DFT results

When O on As's site near the interface of Al2O3 on As-terminated In0.5Ga0.5As(001) (4.4 Å into the In0.5Ga0.5As from interface 1, the upper As-terminated (001) face of In0.5Ga0.5As against Al2O3) is calculated with TASK (remark: one site in one model; a metastable level in HSE06; the same calculation in HSE06 missed its lab check), the +1/0 trap level above the In0.5Ga0.5As valence band edge is 0.65 eV.